Computed values

We ran r2SCAN+rVV10 on AuCs8I4Cl3 (R-3m, #166) and found that its Cs–Cl nearest-neighbor distance is 3.51 angstrom, its Cs–Au nearest-neighbor distance is 3.56 angstrom and its Cs–I nearest-neighbor distance is 3.76 angstrom.
When Sn4Sc10N3 (I4/mmm, #139) is calculated with r²SCAN, the Sc–N nearest-neighbor distance is 2.21 angstrom and the Sc–Sn nearest-neighbor distance is 3.02 angstrom.
When Ir3Ni5 (P4/mmm, #123) is calculated with r²SCAN, the smallest nickel–nickel separation d_min is 2.44 angstrom, the Ni–Ir nearest-neighbor distance is 2.58 angstrom and the smallest iridium–iridium separation d_min is 2.66 angstrom.
When Al2Ag3Sr (Pnma, #62) is calculated with r²SCAN, the Ag–Al nearest-neighbor distance is 2.62 angstrom and the Sr–Ag nearest-neighbor distance is 3.27 angstrom.